DFT results

Task: estimate the r2SCAN+SOC result for a neutral N vacancy (next to 2 Ta and 2 Zr) in ZrTa2N4 in Cmcm (42-atom cell).
Answer: electronic DOS in a window of about ±0.4 eV centered on the Fermi energy 0.337 states/eV per atom

Task: estimate the r2SCAN result for tetragonal AsO<sub>4</sub>Pd in I4<sub>1</sub>md, no. 109.
Answer: electronic DOS in a window of about ±0.4 eV centered on the Fermi energy 0.327 states/eV per atom

Task: estimate the HSE03 result for As on the Sn site (As<sub>Sn</sub>) in monoclinic Bi<sub>2</sub>Pd<sub>6</sub>Sn in Cm, no. 8 (1 in 4).
Answer: electronic DOS in a window of about ±0.4 eV centered on the Fermi energy 0.287 states/eV per atom

Task: estimate the r2SCAN+rVV10 result for Si on the Ge site (Si<sub>Ge</sub>) (site 3 of 4) in orthorhombic CuGe<sub>4</sub>Zr<sub>2</sub> in Cmcm, no. 63 (6.25% Si).
Answer: electronic DOS in a window of about ±0.4 eV centered on the Fermi energy 0.300 states/eV per atom